Computed values

W-Al compound WAl6 (Cmcm)
functional: PBEsol
bulk modulus: 105 GPa

barium yttrium silver telluride BaYAgTe3 (Cmcm)
functional: r2SCAN+rVV10
theoretical band gap: 1.01 eV

CuGaAlO3(OH) (Pmn2_1)
functional: r2SCAN+D4
formation energy: -2.02 eV/atom

GeSi5C6 (P-4m2)
functional: r2SCAN+rVV10
density: 3.74 g/cm³
energy above competing phases: 62 meV/atom
cohesive energy: 6.41 eV/atom

Be3Ge2SiAs6 (Fdd2)
functional: r2SCAN+rVV10
density: 4.65 g/cm³
energy above competing phases: 0 meV/atom
cohesive energy: 3.84 eV/atom

titanium zinc nitride Ti3Zn2N2 (P-3m1), (01-11) slab
functional: r2SCAN
work function: 3.50 eV

Mg-Co compound Mg3Co2 (P4_132)
functional: r2SCAN
net magnetic moment: 0.62 μB/atom

indium selenide In3Se2 (R-3m)
functional: r2SCAN+rVV10
shear modulus: 21 GPa
Young's modulus: 54 GPa

Co5Ni2Pt5 (P-1), (001) surface
functional: r2SCAN
surface energy: 1.62 J/m2

LaY3Hf2Ta2N10(10-1) surface (P1)
functional: r2SCAN
surface energy: 1.55 J/m2

BiNiO3 (P-1)
functional: r2SCAN+U
formation energy: -1.19 eV/atom

silver magnesium tantalum oxide Ag3Mg2TaO6 (C2/m)
functional: r2SCAN
net magnetic moment: 0.00 μB/atom

Ag15Ge2P15N32 (P2)
functional: r2SCANh
volume: 11.1 Å³/atom

Na4CuSc2In3ZrS12 (C2/m)
functional: r2SCAN+rVV10
formation energy: -1.42 eV/atom

6H-Ba3NiRu2O9
functional: HSE06
theoretical least direct gap: 2.49 eV

titanium tungsten oxide TiWO5 (C2/m)
functional: r2SCAN
net magnetic moment: 0.00 μB/atom